We ran DFT (LDA) on a neutral Co-on-Ga antisite (8-fold site) in SrCo2Ga5 (space group Immm) (32-atom cell, from the pure elements) (remark: doubtful: it includes the strain energy of another functional's geometry) and found that its defect formation enthalpy ΔHf is 1.5 eV.
We ran r2SCAN+D3(BJ) on a neutral missing indium atom in InLuBa2Se5 (space group P21) (36-atom host supercell, chemical potentials taken from the elemental phases) and found that its defect formation enthalpy ΔHf is 3.8 eV.
When a neutral H interstitial in Y2AgGa9 (space group P4/mmm) (24-atom cell, from the pure elements) is calculated with DFT-HSE06 (remark: doubtful: it includes the strain energy of another functional's geometry), the defect formation enthalpy ΔHf is 0.6 eV.
We ran DFT-r2SCAN on a neutral missing rhodium atom (site 3 of 3) in Ga3Rh2Ru (space group P-3m1) (36-atom host supercell, chemical potentials taken from the elemental phases) and found that its defect formation enthalpy ΔHf is 1.9 eV.
When a neutral missing strontium atom in Rh2LaSrN2 (space group P-4m2) (24-atom host supercell, chemical potentials taken from the elemental phases) is calculated with r2SCAN-L (remark: doubtful: it includes the strain energy of another functional's geometry), the defect formation enthalpy ΔHf is 3.8 eV.
We ran r2SCAN+rVV10+SOC on neutral antisite titanium on the hafnium sublattice in Rh6TiHf (space group P4/mmm) (32-atom host supercell, chemical potentials taken from the elemental phases) and found that its defect formation enthalpy ΔHf is 0.4 eV.
When neutral interstitial hydrogen in SnPb2SrTe4 (space group P4/mmm) (32-atom host supercell, chemical potentials taken from the elemental phases) is calculated with PET-MAD-S 1.6 (machine-learned potential), the defect formation enthalpy ΔHf is 1.1 eV.
When a neutral Bi vacancy in CsNa2Bi (space group P-3m1) (32-atom cell, from the pure elements) is calculated with DFT-PBEsol, the defect formation enthalpy ΔHf is 2.4 eV.